DFT results

According to r2SCAN+rVV10, RbAcTiS4 (rubidium actinium titanium sulfide) (space group No. 11) has an effective electron mass in the b direction of 1.1 m₀, an electron effective mass along the c axis of 2.7 m₀ and an effective electron mass along a* of 13 m₀. According to r2SCAN, Si(PO4)(OH) (space group No. 15) has a m_e* at 4° from c of 0.47 m₀, an effective electron mass at 4° to the a* axis of 0.49 m₀ and an effective electron mass in the b direction of 0.51 m₀.